{"formula": "K₃LaP₂O₈", "sg": "P2₁/m", "xc": "r²SCAN shifted to the HSE06 gap", "long-wavelength limit of the optical refractive index n_∞": 1.63, "electronic part of the relative permittivity (ε_el)": 2.67, "index of refraction at 589 nm": 1.65, "birefringence Δn at long wavelengths": 0.008, "Δn at 589 nm": 0.009, "Abbe no.": 72}
{"formula": "Cs₄PoSe", "sg": "P4/mmm", "xc": "r²SCAN shifted to the HSE06 gap+SOC", "long-wavelength limit of the optical refractive index n_∞": 1.97, "electronic part of the relative permittivity (ε_el)": 3.87, "index of refraction at 589 nm": 2.18, "birefringence Δn at long wavelengths": 0.015, "Δn at 589 nm": 0.057, "lowest photon energy with direct absorption coefficient α_dir ≥ 1 μm⁻¹ [eV]": 2.24}
{"formula": "HfMgNa₂S₄", "sg": "P2/m", "xc": "r²SCAN shifted to the HSE06 gap", "long-wavelength limit of the optical refractive index n_∞": 2.32, "electronic part of the relative permittivity (ε_el)": 5.40, "index of refraction at 589 nm": 2.49, "birefringence Δn at long wavelengths": 0.167, "Δn at 589 nm": 0.298, "lowest photon energy with direct absorption coefficient α_dir ≥ 1 μm⁻¹ [eV]": 2.32}
{"formula": "Na4AgBr5", "sg": "Immm", "xc": "r²SCAN+rVV10 shifted to the HSE06 gap", "long-wavelength limit of the optical refractive index n_∞": 1.78, "electronic part of the relative permittivity (ε_el)": 3.18, "index of refraction at 589 nm": 1.82, "birefringence Δn at long wavelengths": 0.017, "Δn at 589 nm": 0.022, "Abbe no.": 32}
{"formula": "CaNi₃P₄O₁₄", "sg": "P2₁/c", "xc": "r²SCAN+U shifted to the HSE06 gap", "long-wavelength limit of the optical refractive index n_∞": 1.70, "electronic part of the relative permittivity (ε_el)": 2.91, "index of refraction at 589 nm": 1.72, "birefringence Δn at long wavelengths": 0.014, "Δn at 589 nm": 0.015, "Abbe no.": 66}
{"formula": "Na₂YbWO₈P", "sg": "Ibca", "xc": "r²SCAN shifted to the HSE06 gap", "long-wavelength limit of the optical refractive index n_∞": 1.62, "electronic part of the relative permittivity (ε_el)": 2.61, "index of refraction at 589 nm": 1.63, "birefringence Δn at long wavelengths": 0.038, "Δn at 589 nm": 0.040, "Abbe no.": 75}
{"formula": "UTlLiS₃", "sg": "Cmcm", "xc": "r²SCAN shifted to the HSE06 gap", "long-wavelength limit of the optical refractive index n_∞": 2.36, "electronic part of the relative permittivity (ε_el)": 5.55, "index of refraction at 589 nm": 2.50, "birefringence Δn at long wavelengths": 0.185, "Δn at 589 nm": 0.261, "lowest photon energy with direct absorption coefficient α_dir ≥ 1 μm⁻¹ [eV]": 2.51}
{"formula": "AuLaOSe", "sg": "P2₁", "xc": "r²SCAN+rVV10 shifted to the HSE06 gap", "long-wavelength limit of the optical refractive index n_∞": 2.70, "electronic part of the relative permittivity (ε_el)": 7.28, "index of refraction at 589 nm": 3.10, "birefringence Δn at long wavelengths": 0.153, "Δn at 589 nm": 0.349, "lowest photon energy with direct absorption coefficient α_dir ≥ 1 μm⁻¹ [eV]": 2.23}